DFT results

| formula | space group | functional | result |
|---|---|---|---|
| BaAl2TeO6 | C2/c, No. 15 | r2SCAN | mean phonon frequency (Ba) 118 cm-1; mean phonon frequency (Al) 459 cm-1; mean phonon frequency (Te) 188 cm-1; mean phonon frequency (O) 438 cm-1 |
| L12 TiRh3 | - | r2SCAN | mean phonon frequency (Ti) 193 cm-1; mean phonon frequency (Rh) 168 cm-1 |
| α-strontium bromide | - | r2SCAN+rVV10 | mean phonon frequency (Sr) 103 cm-1; mean phonon frequency (Br) 96 cm-1 |
| TlCuHfS3 | Cmcm, No. 63 | r2SCAN | mean phonon frequency (Tl) 38 cm-1; mean phonon frequency (Cu) 127 cm-1; mean phonon frequency (Hf) 104 cm-1; mean phonon frequency (S) 248 cm-1 |
| MnGaMoO6 | P42nm, No. 102 | r2SCAN+U | mean phonon frequency (Mn) 334 cm-1; mean phonon frequency (Ga) 225 cm-1; mean phonon frequency (Mo) 251 cm-1; mean phonon frequency (O) 474 cm-1 |
| InS | P63/mmc | r2SCAN+rVV10 | mean phonon frequency (In) 119 cm-1; mean phonon frequency (S) 247 cm-1 |
| LuAgSe2 | P212121, No. 19 | r2SCAN | mean phonon frequency (Ag) 67 cm-1; mean phonon frequency (Lu) 93 cm-1; mean phonon frequency (Se) 142 cm-1 |
| chalcopyrite zinc tin phosphide | - | r2SCAN | mean phonon frequency (Zn) 149 cm-1; mean phonon frequency (Sn) 139 cm-1; mean phonon frequency (P) 296 cm-1 |
| ZnC4O4·2H2O | C2/c, No. 15 | r2SCAN | mean phonon frequency (Zn) 154 cm-1; mean phonon frequency (H) 1688 cm-1; mean phonon frequency (C) 855 cm-1; mean phonon frequency (O) 464 cm-1 |
| Rb2In2As2O | C2/m, No. 12 | r2SCAN+rVV10 | mean phonon frequency (Rb) 77 cm-1; mean phonon frequency (In) 133 cm-1; mean phonon frequency (As) 144 cm-1; mean phonon frequency (O) 292 cm-1 |
| TiTa3C4 | Pm-3m, No. 221 | r2SCAN | mean phonon frequency (Ti) 262 cm-1; mean phonon frequency (Ta) 145 cm-1; mean phonon frequency (C) 603 cm-1 |
| Mg2ScNbO6 | R3 | r2SCAN | mean phonon frequency (Mg) 321 cm-1; mean phonon frequency (Sc) 288 cm-1; mean phonon frequency (Nb) 253 cm-1; mean phonon frequency (O) 442 cm-1 |
| FeGa3 (iron trigallide) | P42/mnm, No. 136 | r2SCAN | mean phonon frequency (Fe) 272 cm-1; mean phonon frequency (Ga) 159 cm-1 |
| ordered In0.125Ga0.875As | F-43m, No. 216 | r2SCAN | mean phonon frequency (In) 134 cm-1; mean phonon frequency (Ga) 172 cm-1; mean phonon frequency (As) 185 cm-1 |
| Cu2SiSe3 | Cc, No. 9 | r2SCAN | mean phonon frequency (Cu) 120 cm-1; mean phonon frequency (Si) 333 cm-1; mean phonon frequency (Se) 162 cm-1 |
| Mg2Rh3O8 | C2/m, No. 12 | r2SCAN | mean phonon frequency (Mg) 294 cm-1; mean phonon frequency (Rh) 250 cm-1; mean phonon frequency (O) 450 cm-1 |
| K2Mn(SeO4)2·2H2O | P-1, No. 2 | r2SCAN+U | mean phonon frequency (K) 121 cm-1; mean phonon frequency (Mn) 184 cm-1; mean phonon frequency (H) 1690 cm-1; mean phonon frequency (Se) 330 cm-1; mean phonon frequency (O) 421 cm-1 |
| MgCN2 | I-42d | r2SCAN | mean phonon frequency (Mg) 313 cm-1; mean phonon frequency (C) 874 cm-1; mean phonon frequency (N) 594 cm-1 |
| Bi3InO6 | R-3 | r2SCAN | mean phonon frequency (Bi) 103 cm-1; mean phonon frequency (In) 170 cm-1; mean phonon frequency (O) 340 cm-1 |
| InAl2As3 | Cc, No. 9 | r2SCAN+rVV10 | mean phonon frequency (In) 125 cm-1; mean phonon frequency (Al) 301 cm-1; mean phonon frequency (As) 176 cm-1 |
| Ag3AuO2 | R-3m, No. 166 | r2SCAN | mean phonon frequency (Ag) 93 cm-1; mean phonon frequency (Au) 85 cm-1; mean phonon frequency (O) 472 cm-1 |
| Na2Ba2B10O17(OH)2 | C2, No. 5 | r2SCAN | mean phonon frequency (Na) 156 cm-1; mean phonon frequency (Ba) 108 cm-1; mean phonon frequency (H) 1685 cm-1; mean phonon frequency (B) 881 cm-1; mean phonon frequency (O) 562 cm-1 |
| Fe2(PO4)3 | R-3c | r2SCAN+U | mean phonon frequency (Fe) 202 cm-1; mean phonon frequency (P) 517 cm-1; mean phonon frequency (O) 451 cm-1 |
| double perovskite Ca2CoTeO6 | - | r2SCAN+U | mean phonon frequency (Ca) 217 cm-1; mean phonon frequency (Co) 200 cm-1; mean phonon frequency (Te) 263 cm-1; mean phonon frequency (O) 429 cm-1 |